Calculated properties

According to r2SCAN+rVV10, MnRhSe<sub>2</sub> (manganese rhodium selenide) (space group Pmm2) has a resistivity times mean free path along worst axis of 39.0 ×10⁻¹⁶ Ω m². According to r2SCAN+rVV10, Fr6At2Br3 (space group C2/m) has a resistivity times mean free path along worst axis of 419 ×10⁻¹⁶ Ω m² and a spin polarisation of current of -58 %. At the r2SCAN meta-GGA level, Sc2PdAl6 (space group P-3m1) shows a resistivity times mean free path along worst axis of 16.1 ×10⁻¹⁶ Ω m². At the r2SCAN+rVV10 level, tetragonal PdBi<sub>2</sub> shows a resistivity times mean free path along worst axis of 14.3 ×10⁻¹⁶ Ω m². According to r2SCAN meta-GGA, Sc5Au4Ga (space group P4/mmm) has a resistivity times mean free path along worst axis of 19.1 ×10⁻¹⁶ Ω m². According to r2SCAN meta-GGA, the V-Fe-Al compound VFeAl (space group I4mm) has a resistivity times mean free path along worst axis of 12.5 ×10⁻¹⁶ Ω m² and a spin polarisation of current of -6 %. At the r2SCAN meta-GGA level, Ti<sub>8</sub>C<sub>4</sub>Bi (space group C2/m) shows a resistivity times mean free path along worst axis of 38.6 ×10⁻¹⁶ Ω m². According to r2SCAN meta-GGA, manganese (Mn) (space group Cmcm) has a resistivity times mean free path along worst axis of 55.2 ×10⁻¹⁶ Ω m². According to r2SCAN meta-GGA, TiTaCAs (space group P6<sub>3</sub>mc) has a resistivity times mean free path along worst axis of 35.5 ×10⁻¹⁶ Ω m². According to r2SCAN meta-GGA, Co2NiPd8 (space group C2/m) has a resistivity times mean free path along worst axis of 15.9 ×10⁻¹⁶ Ω m² and a spin polarisation of current of 43 %. At the r2SCAN meta-GGA level, the V-W-Fe compound VWFe<sub>2</sub> (space group P4/mmm) shows a resistivity times mean free path along worst axis of 13.0 ×10⁻¹⁶ Ω m² and a spin polarisation of current of 7 %. At the r2SCAN meta-GGA level, the Ta-Ni-Au compound Ta<sub>2</sub>Ni<sub>9</sub>Au (space group P4/mmm) shows a resistivity times mean free path along worst axis of 60.3 ×10⁻¹⁶ Ω m² and a spin polarisation of current of -4 %. According to r2SCAN meta-GGA, Li<sub>4</sub>Pu<sub>3</sub>ZrS<sub>8</sub> (lithium plutonium zirconium sulfide) (space group R-3m) has a resistivity times mean free path along worst axis of 228 ×10⁻¹⁶ Ω m² and a spin polarisation of current of 100 %. According to r2SCAN+rVV10, TaNi2TeSe (space group Pnma) has a resistivity times mean free path along worst axis of 376 ×10⁻¹⁶ Ω m². According to r2SCAN meta-GGA, Ca2NiCu3 (space group P63/mmc) has a resistivity times mean free path along worst axis of 15.5 ×10⁻¹⁶ Ω m². At the r2SCAN meta-GGA level, Ta<sub>3</sub>MoGa<sub>2</sub>C<sub>2</sub> (tantalum molybdenum gallium carbide) (space group P3m1) shows a resistivity times mean free path along worst axis of 42.6 ×10⁻¹⁶ Ω m². At the r2SCAN meta-GGA level, Sc<sub>10</sub>Ga<sub>3</sub>Ge<sub>3</sub> (scandium gallium germanide) (space group P-62m) shows a resistivity times mean free path along worst axis of 70.7 ×10⁻¹⁶ Ω m² and a spin polarisation of current of 1 %. According to r2SCAN meta-GGA, the Y-Zr-Al compound YZr<sub>3</sub>Al<sub>8</sub> (space group R3m) has a resistivity times mean free path along worst axis of 34.4 ×10⁻¹⁶ Ω m² and a spin polarisation of current of -24 %. At the r2SCAN meta-GGA level, the Pt-Cu compound Pt<sub>5</sub>Cu (space group Cmmm) shows a resistivity times mean free path along worst axis of 10.6 ×10⁻¹⁶ Ω m². At the r2SCAN meta-GGA level, La2PdAl3 (space group R-3m) shows a resistivity times mean free path along worst axis of 17.1 ×10⁻¹⁶ Ω m². According to r2SCAN meta-GGA, Mn<sub>6</sub>Sn<sub>2</sub>CN (space group P4/mmm) has a resistivity times mean free path along worst axis of 20.5 ×10⁻¹⁶ Ω m². At the r2SCAN meta-GGA level, the Nb-Pt-In compound Nb<sub>12</sub>PtIn<sub>3</sub> (space group Pmmm) shows a resistivity times mean free path along worst axis of 23.1 ×10⁻¹⁶ Ω m². At the r2SCAN meta-GGA level, the Ca-Ag-In compound CaAg<sub>4</sub>In<sub>6</sub> (space group I-42m) shows a resistivity times mean free path along worst axis of 21.8 ×10⁻¹⁶ Ω m². According to r2SCAN meta-GGA, La<sub>2</sub>RuRh<sub>3</sub>P<sub>4</sub> (lanthanum ruthenium rhodium phosphide) (space group P-4m2) has a resistivity times mean free path along worst axis of 66.1 ×10⁻¹⁶ Ω m². At the r2SCAN meta-GGA level, Y<sub>3</sub>Ir<sub>2</sub>PtIn<sub>2</sub>Sn (space group Amm2) shows a resistivity times mean free path along worst axis of 25.7 ×10⁻¹⁶ Ω m². According to r2SCAN meta-GGA, the Mg-Ag-Ga compound MgAg<sub>6</sub>Ga (space group P4/mmm) has a resistivity times mean free path along worst axis of 11.2 ×10⁻¹⁶ Ω m². According to r2SCAN meta-GGA, the Ni-Pd-Pt compound NiPd<sub>2</sub>Pt (space group P4/mmm) has a resistivity times mean free path along worst axis of 6.22 ×10⁻¹⁶ Ω m² and a spin polarisation of current of 11 %. At the r2SCAN meta-GGA level, the La-Pd-Ga-Al compound LaPdGa<sub>2</sub>Al (space group I-4m2) shows a resistivity times mean free path along worst axis of 16.7 ×10⁻¹⁶ Ω m². According to r2SCAN meta-GGA, the Y-Zr-Pd compound YZrPd<sub>2</sub> (space group P4/mmm) has a resistivity times mean free path along worst axis of 11.6 ×10⁻¹⁶ Ω m². According to r2SCAN meta-GGA, Pd<sub>5</sub>AlSi (palladium aluminum silicide) (space group P4/mmm) has a resistivity times mean free path along worst axis of 16.1 ×10⁻¹⁶ Ω m². At the r2SCAN meta-GGA level, Mg<sub>2</sub>B (magnesium boride) (space group R-3m) shows a resistivity times mean free path along worst axis of 16.5 ×10⁻¹⁶ Ω m². At the r2SCAN meta-GGA level, the Ba-Pt-Ga compound BaPt<sub>4</sub>Ga<sub>2</sub> (space group P4<sub>2</sub>/mnm) shows a resistivity times mean free path along worst axis of 25.7 ×10⁻¹⁶ Ω m².